Calculated properties

Crystal	Space group	Case	Theory	Result
Ca3ZnO4	I-43m	compare: mixture	LDA against the same mixture relaxed again	E(compound) − E(competing-phase mixture) in DFT-LDA 68 meV/atom
InGaAs2	Pna21	-	r²SCAN+rVV10	enthalpy of formation -0.39 eV per atom
GeIr	Pnma	(011) slab	DFT-r2SCAN	electron work function 4.74 eV
I2NbTe2	C2/m	(010) slab	r²SCAN+rVV10	surface energy σ 0.23 J m⁻²